First-principles data

formula; symmetry; case; theory; remark; result
4H-SiC; P6₃mc, hexagonal; Wᵢ defect, in the lowest form on its migration path; PBEsol; "a rival form or path lies close; not checked against measurements"; defect relaxation volume for q = 0 14.6 Å3
Si; -; W(Si) defect, in its lowest form at each charge; r2SCAN; -; "defect relaxation volume for q = 0 6.2 Å3; biaxial strain coefficient of the formation energy, (001) plane, tensile strain positive, charge state q = 0 -47 meV/%; slope of defect formation energy vs. axial tensile strain, uniaxial stress in the [110] direction, q = 0 -22 meV/%"